Simulation summary

Q: What does DFT-r2SCAN give for PdLi2H2 (#139)?
A: The net magnetization is 0.00 μ_B/atom.